First-principles data

Calculations on La3SbI3 in #214 with r2SCAN+rVV10 yield an electrons per atom (filled shells, Sb 5p) of 3.5, a band centre from the Fermi level (filled shells, Sb 5p) of -2.86 eV, an electrons per atom (filled shells, I 5p) of 5.2 and a band centre from the Fermi level (filled shells, I 5p) of -5.02 eV. Calculations on Sc2Ir2Ga3 in #12 with DFT (r2SCAN) yield an electrons per atom (filled shells, Ga 4p) of 2.3 and a band centre from the Fermi level (filled shells, Ga 4p) of -3.64 eV. Calculations on Th(SeO3)2 in P21/c with DFT (r2SCAN) yield an electrons per atom (filled shells, O 2p) of 4.8 and a band centre from the valence band top (filled shells, O 2p) of -2.55 eV. With DFT (r2SCAN), we obtain for VRh6Pt5 in #65 an electrons per atom (filled shells, V 3d) of 3.7, a band centre from the Fermi level (filled shells, V 3d) of -2.48 eV, an electrons per atom (filled shells, Rh 4d) of 8.2, a band centre from the Fermi level (filled shells, Rh 4d) of -2.89 eV, an electrons per atom (filled shells, Pt 5d) of 8.8 and a band centre from the Fermi level (filled shells, Pt 5d) of -3.88 eV. Calculations on NaTlHgF6 in P42nm with DFT (r2SCAN) yield an electrons per atom (filled shells, Tl 6s) of 0.6, a band centre from the valence band top (filled shells, Tl 6s) of -5.17 eV, an electrons per atom (filled shells, Tl 6p) of 0.5, a band centre from the valence band top (filled shells, Tl 6p) of -2.91 eV, an electrons per atom (filled shells, Hg 5d) of 9.9 and a band centre from the valence band top (filled shells, Hg 5d) of -3.49 eV. With DFT (r2SCAN), we obtain for ilmenite KSbO3 an electrons per atom (filled shells, O 2p) of 5.1 and a band centre from the valence band top (filled shells, O 2p) of -1.52 eV. Calculations on La2PdO4 in Cmce with DFT (r2SCAN) yield an electrons per atom (filled shells, La 5d) of 1.2, a band centre from the valence band top (filled shells, La 5d) of -2.44 eV, an electrons per atom (filled shells, La 4f) of 0.2, a band centre from the valence band top (filled shells, La 4f) of -1.50 eV, an electrons per atom (filled shells, Pd 4d) of 8.6 and a band centre from the valence band top (filled shells, Pd 4d) of -2.30 eV. With r2SCAN+rVV10, we obtain for AsPS3 in #46 an electrons per atom (filled shells, As 4s) of 1.8, a band centre from the valence band top (filled shells, As 4s) of -10.02 eV, an electrons per atom (filled shells, As 4p) of 2.8, an electrons per atom (filled shells, P 3p) of 2.9, an electrons per atom (filled shells, S 3p) of 4.4 and a band centre from the valence band top (filled shells, S 3p) of -2.62 eV. With DFT (r2SCAN), we obtain for Mn4CoZnN2 in P-6m2 an electrons per atom (filled shells, Mn 3d) of 5.5, a band centre from the Fermi level (filled shells, Mn 3d) of -3.12 eV, an electrons per atom (filled shells, Co 3d) of 7.8, a band centre from the Fermi level (filled shells, Co 3d) of -2.09 eV, an electrons per atom (filled shells, Zn 3d) of 10 and a band centre from the Fermi level (filled shells, Zn 3d) of -7.55 eV. Calculations on Ba2FeInO5 in #36 with r2SCAN+U yield an electrons per atom (filled shells, Ba 5p) of 5.9, a band centre from the valence band top (filled shells, Ba 5p) of -10.41 eV, an electrons per atom (filled shells, Fe 3d) of 5.8, a band centre from the valence band top (filled shells, Fe 3d) of -4.96 eV, an electrons per atom (filled shells, In 5s) of 0.7 and a band centre from the valence band top (filled shells, In 5s) of -4.38 eV. Calculations on AgCu3Cr4O12 in #204 with r2SCAN+U yield an electrons per atom (filled shells, O 2p) of 4.9 and a band centre from the Fermi level (filled shells, O 2p) of -3.92 eV. Calculations on MnIn2CrO6 in #1 with r2SCAN+U yield an electrons per atom (filled shells, Mn 3d) of 4.9, a band centre from the valence band top (filled shells, Mn 3d) of -3.77 eV, an electrons per atom (filled shells, In 5s) of 0.6, a band centre from the valence band top (filled shells, In 5s) of -5.68 eV, an electrons per atom (filled shells, In 5p) of 0.7 and a band centre from the valence band top (filled shells, In 5p) of -4.20 eV.